ωB97M-V/SMD//B3LYP-D4 predicts that Zr-O bond breaking by OH⁻(aq) in ZrO₂ modeled as a Zr(OH)₃-OZr(OH)₃ cluster (3 further explicit waters, etchant at 1 mol/L, hydrolysis) (remark: this method missed its lab check; the metal has fewer neighbors than in many solids, so may react far more easily than its film; the metal may hold too few waters; ωB97M-V's barriers on metals are below measured ones; forms with a further bridge, which can be much lower, were left out) has a gas-phase electronic part of the Gibbs energy barrier at 25 °C of 16.9 kJ/mol, a continuum solvation part of the Gibbs energy barrier at 25 °C of 24.5 kJ/mol, a zero-point part of the Gibbs energy barrier at 25 °C of 3.1 kJ/mol, a thermal enthalpy part of the Gibbs energy barrier at 25 °C of -4.8 kJ/mol and an entropic (-TΔS) part of the Gibbs energy barrier at 25 °C of 9.6 kJ/mol.

ωB97M-V/SMD//B3LYP-D4 predicts that Si-O bond breaking by NH₂O⁻(aq) in SiO₂ modeled as a Si(OSiH₃)F₂-OSiH₃ cluster (3 further explicit waters, etchant at 1 mol/L, associative path) (remark: this method missed its lab check) has a gas-phase electronic part of the Gibbs energy barrier at 25 °C of 92.3 kJ/mol, a continuum solvation part of the Gibbs energy barrier at 25 °C of -25.4 kJ/mol, a zero-point part of the Gibbs energy barrier at 25 °C of -3.1 kJ/mol, a thermal enthalpy part of the Gibbs energy barrier at 25 °C of -3.5 kJ/mol and an entropic (-TΔS) part of the Gibbs energy barrier at 25 °C of 9.7 kJ/mol.

ωB97M-V/SMD//B3LYP-D4 predicts that the aqueous cleavage of the Si-Ge bond of SiH2(GeH3)-GeH3 (a cluster model of SiGe) by water (helped by F⁻) (3 further explicit waters, etchant at 1 mol/L, direct path with no adduct) (remark: this method missed its lab check; ωB97M-V's barriers for Ge and SiGe are far above those from measured etch rates) has a gas-phase electronic part of the Gibbs energy barrier at 25 °C of -17.6 kJ/mol, a continuum solvation part of the Gibbs energy barrier at 25 °C of 67.3 kJ/mol, a zero-point part of the Gibbs energy barrier at 25 °C of -12.8 kJ/mol, a thermal enthalpy part of the Gibbs energy barrier at 25 °C of -0.7 kJ/mol and an entropic (-TΔS) part of the Gibbs energy barrier at 25 °C of 52.8 kJ/mol.

ωB97M-V/SMD//B3LYP-D4 gives the aqueous cleavage of the In-O bond of In(OH)2(H2O)-OZn(OH)(H2O)2 (a cluster model of an oxide of In, Ga, Zn or Sn, such as IGZO or ITO) by acid hydrolysis with H3O⁺ (3 further explicit waters, etchant at 1 mol/L, hydrolysis) (remark: this method missed its lab check; the metal has fewer neighbors than in many solids, so may react far more easily than its film; the metal may hold too few waters; ωB97M-V's barriers on metals are below measured ones; forms with a further bridge, which can be much lower, were left out) a gas-phase electronic part of the Gibbs energy barrier at 25 °C of 32.0 kJ/mol, a continuum solvation part of the Gibbs energy barrier at 25 °C of 10.1 kJ/mol, a zero-point part of the Gibbs energy barrier at 25 °C of 2.2 kJ/mol, a thermal enthalpy part of the Gibbs energy barrier at 25 °C of -4.3 kJ/mol and an entropic (-TΔS) part of the Gibbs energy barrier at 25 °C of 8.7 kJ/mol.

ωB97M-V/SMD//B3LYP-D4 gives the reaction of F⁻ with the Ge(GeH₃)₃–H cluster model of Ge that breaks the Ge–H bond in water (3 further explicit waters, etchant at 1 mol/L, direct path with no adduct) (remark: this method missed its lab check; ωB97M-V's barriers for Ge and SiGe are far above those from measured etch rates) a gas-phase electronic part of the Gibbs energy barrier at 25 °C of 65.1 kJ/mol, a continuum solvation part of the Gibbs energy barrier at 25 °C of 59.2 kJ/mol, a zero-point part of the Gibbs energy barrier at 25 °C of -3.3 kJ/mol, a thermal enthalpy part of the Gibbs energy barrier at 25 °C of -0.7 kJ/mol and an entropic (-TΔS) part of the Gibbs energy barrier at 25 °C of 57.9 kJ/mol.

ωB97M-V/SMD//B3LYP-D4 gives the aqueous cleavage of the Ge-Si bond of GeH(SiH3)2-SiH3 (a cluster model of SiGe) by water (3 further explicit waters, in pure water, direct path with no adduct) (remark: this method missed its lab check; ωB97M-V's barriers for Ge and SiGe are far above those from measured etch rates) a gas-phase electronic part of the Gibbs energy barrier at 25 °C of 225.0 kJ/mol, a continuum solvation part of the Gibbs energy barrier at 25 °C of -59.2 kJ/mol, a zero-point part of the Gibbs energy barrier at 25 °C of -8.5 kJ/mol, a thermal enthalpy part of the Gibbs energy barrier at 25 °C of -1.5 kJ/mol and an entropic (-TΔS) part of the Gibbs energy barrier at 25 °C of 45.2 kJ/mol.

ωB97M-V/SMD//B3LYP-D4 gives Ge–Si bond oxidation in Ge(SiH₃)(OH)₂-SiH₃ (SiGe cluster model) by aqueous HOCl (3 further explicit waters, etchant at 1 mol/L, multistep oxidation) (remark: this method missed its lab check; ωB97M-V's barriers for Ge and SiGe are far above those from measured etch rates) a gas-phase electronic part of the Gibbs energy barrier at 25 °C of -10.8 kJ/mol, a continuum solvation part of the Gibbs energy barrier at 25 °C of 13.7 kJ/mol, a zero-point part of the Gibbs energy barrier at 25 °C of 7.0 kJ/mol, a thermal enthalpy part of the Gibbs energy barrier at 25 °C of -1.7 kJ/mol and an entropic (-TΔS) part of the Gibbs energy barrier at 25 °C of 57.4 kJ/mol.

ωB97M-V/SMD//B3LYP-D4 predicts that the aqueous cleavage of the Al-O bond of [Al(OH)(H2O)4-OH2]²⁺ by water (3 further explicit waters, in pure water, water exchange) (remark: this method missed its lab check; continuum solvation is poor at so high a charge; ωB97M-V's barriers on metals are below measured ones) has a gas-phase electronic part of the Gibbs energy barrier at 25 °C of 47.4 kJ/mol, a continuum solvation part of the Gibbs energy barrier at 25 °C of -5.8 kJ/mol, a zero-point part of the Gibbs energy barrier at 25 °C of -6.1 kJ/mol, a thermal enthalpy part of the Gibbs energy barrier at 25 °C of 2.2 kJ/mol and an entropic (-TΔS) part of the Gibbs energy barrier at 25 °C of -6.1 kJ/mol.

ωB97M-V/SMD//B3LYP-D4 gives the aqueous Sc(OH)F(H₂O)-OSc(OH)₂(H₂O) + F⁻ reaction (Sc–O cleavage, Sc₂O₃ cluster model) (3 further explicit waters, etchant at 1 mol/L, a path on which the metal first binds the new group) (remark: this method missed its lab check; the metal has fewer neighbors than in many solids, so may react far more easily than its film; the metal may hold too few waters; ωB97M-V's barriers on metals are below measured ones; forms with a further bridge, which can be much lower, were left out) a gas-phase electronic part of the Gibbs energy barrier at 25 °C of 48.5 kJ/mol, a continuum solvation part of the Gibbs energy barrier at 25 °C of -0.4 kJ/mol, a zero-point part of the Gibbs energy barrier at 25 °C of -0.1 kJ/mol, a thermal enthalpy part of the Gibbs energy barrier at 25 °C of -3.9 kJ/mol and an entropic (-TΔS) part of the Gibbs energy barrier at 25 °C of 8.3 kJ/mol.

ωB97M-V/SMD//B3LYP-D4 predicts that the aqueous cleavage of the Si-Ge bond of Si(OSiH3)3-GeH3 (a cluster model of SiGe under its native oxide) by HF2⁻ (3 further explicit waters, etchant at 1 mol/L, associative path) (remark: this method missed its lab check; B3LYP-D4 and ωB97M-V disagree, so the saddle may be misplaced; ωB97M-V's barriers for Ge and SiGe are far above those from measured etch rates) has a gas-phase electronic part of the Gibbs energy barrier at 25 °C of -103.6 kJ/mol, a continuum solvation part of the Gibbs energy barrier at 25 °C of 86.1 kJ/mol, a zero-point part of the Gibbs energy barrier at 25 °C of 12.4 kJ/mol, a thermal enthalpy part of the Gibbs energy barrier at 25 °C of -3.6 kJ/mol and an entropic (-TΔS) part of the Gibbs energy barrier at 25 °C of 68.1 kJ/mol.

ωB97M-V/SMD//B3LYP-D4 gives the aqueous cleavage of the Si-N bond of Si(NH2)(OH)2-NH2 (a cluster model of silicon nitride) by acid hydrolysis with H3O⁺ (3 further explicit waters, etchant at 1 mol/L, associative path) (remark: this method missed its lab check; ωB97M-V's Si-N barriers are far below those from measured etch rates) a gas-phase electronic part of the Gibbs energy barrier at 25 °C of 17.3 kJ/mol, a continuum solvation part of the Gibbs energy barrier at 25 °C of 26.8 kJ/mol, a zero-point part of the Gibbs energy barrier at 25 °C of -12.2 kJ/mol, a thermal enthalpy part of the Gibbs energy barrier at 25 °C of 2.3 kJ/mol and an entropic (-TΔS) part of the Gibbs energy barrier at 25 °C of -5.0 kJ/mol.

ωB97M-V/SMD//B3LYP-D4 gives Si–Si bond rupture on H₂O attack in aqueous medium (silicon represented by the cluster Si(SiH₃)₂(OH)–SiH₃) (4 further explicit waters, in pure water, associative path) (remark: this method missed its lab check) a gas-phase electronic part of the Gibbs energy barrier at 25 °C of 150.2 kJ/mol, a continuum solvation part of the Gibbs energy barrier at 25 °C of -98.3 kJ/mol, a zero-point part of the Gibbs energy barrier at 25 °C of -2.0 kJ/mol, a thermal enthalpy part of the Gibbs energy barrier at 25 °C of -1.9 kJ/mol and an entropic (-TΔS) part of the Gibbs energy barrier at 25 °C of 54.1 kJ/mol.